{"compound": "zinc blende gallium arsenide", "space_group": "F-43m", "system": "S_{As}-V_{Ga} pair, charge -1, spin 1/2, about Cs symmetry, nucleus: As with 4 Ga at 2.45 to 2.50 Å, 4.17 Å from the atom with the most spin, mean of 2 alike", "method": "PBEsol on HSE06 geometries", "remark": "the isotropic part lacks core polarization; in a test radical the isotropic part was over 25% off the all-electron value", "⁷⁵As isotropic hyperfine coupling constant a_iso [MHz]": 15.5, "⁷⁵As dipolar hyperfine coupling A_dip (A∥ = A_iso + 2A_dip) [MHz]": 14.7}
{"compound": "gaseous Mo(CO)5(SMe2)", "system": "name: pentacarbonyl(dimethyl sulfide)molybdenum", "method": "B2GP-PLYP-D3(BJ)//ωB97X-D3(BJ)", "remark": "not checked against measurements", "vertical ionization potential [eV]": 7.85, "adiabatic IP [eV]": 7.63, "vertical electron affinity (VEA) [eV]": 0.09, "EA (adiabatic, anion made up of loosely associated fragments) [eV]": 0.62, "VDE of the anionic complex of weakly interacting fragments [eV]": 2.29}